Computed values

Calculations on Cu2MnNi in I4/mmm with DFT-PBEsol yield a bulk modulus B of 171 GPa.
Calculations on FeIr3Zn2 in Cmmm with DFT (r2SCAN) yield a bulk modulus B of 242 GPa.
With vdW-DF2, we obtain for Ag3Br2Cl2 in P-1 a bulk modulus B of 24 GPa.
Calculations on MoTa5 in Cmmm with DFT-PBEsol yield a bulk modulus B of 218 GPa.
With MACE-MPA-0 (machine-learned potential), we obtain for WCoGe in Pnma a bulk modulus B of 239 GPa.
With DFT-PBEsol, we obtain for Ca3InMg in Cmcm a bulk modulus B of 28 GPa.
With SevenNet-l3i5 (machine-learned potential), we obtain for CuIn2Pd8 in C2/m a bulk modulus B of 130 GPa.
Calculations on Ba2Mn2AlIn5 in I4/mmm with PET-OMat-S (machine-learned potential) (remark: not the ground state) yield a bulk modulus B of 49 GPa.
With DFT-PBEsol, we obtain for Al3AsGaSb3 in R3m a bulk modulus B of 57 GPa.
With DFT-PBEsol, we obtain for InSbSnS in R3m a bulk modulus B of 35 GPa.
With EAM (force field), we obtain for CoFeNi6Pt4 in Immm a bulk modulus B of 201 GPa.
With MACE-MPA-0+D3(BJ) (machine-learned potential), we obtain for Ba2Br5PSr2 in Immm a bulk modulus B of 30 GPa.